DFT results

| Crystal | Case | Theory | Remark | Quadrupole coupling C_Q of ²H [MHz] | Field-gradient asymmetry η |
|---|---|---|---|---|---|
| InGaZnO4 (amorphous, low density, 4.75 g/cm³) | H atom (neighbours Zn at 1.73 Å (which has 3 O), In at 1.87 Å (3 O); nearest O at 2.65 and 2.69 Å) at an O vacancy holding one H (charge +1; as H on metal; the missing O was bonded to 2 In and 1 Ga; nearest metals Ga at 1.9 Å, In at 2.4 Å, In at 2.9 Å, Zn at 3.3 Å and Zn at 4.0 Å) | r²SCAN | such values missed their lab check, which had only other elements; a learned potential made the glass | 0.050 | 0.55 |